Simulation summary

[r2SCAN] oxygen vacancy near the Si₄O₅N₂/Si(001) interface, 0.3 Å into the amorphous Si4O5N2 from interface 1, total charge 0, reaction: Si-Si + H2 → Si-H + H-Si (remark: one path at one site in one model; only H's modes are counted; not checked against measurements): zero-point energy correction to the forward activation energy, with hydrogen = -0.016 eV, ΔZPE of the forward barrier for D = -0.012 eV, zero-point shift of the backward barrier, protium = -0.100 eV, ΔZPE of the reverse barrier with deuterium = -0.071 eV, reaction-energy shift from zero-point motion for ¹H = 0.083 eV, ZPE correction to the reaction energy (D) = 0.059 eV
[HSE06 on r²SCAN+rVV10 geometries] Pca2_1 HfO₂ (111) slab in vacuum (3 cation layers), polar axis: c, cell area: 45 Å², adsorbed H₂O: 4 per face, H⁺ moved from positive to negative face: 1 (remark: this method missed its lab check; some molecules are loosely bound and turn easily; sensitive to the arrangement of H; the k-mesh can miss a band edge): ionization energy from the bulk VBM at the positive polar surface = 6.96 eV, ionisation energy I from bulk Ev at the surface with negative bound charge = 6.03 eV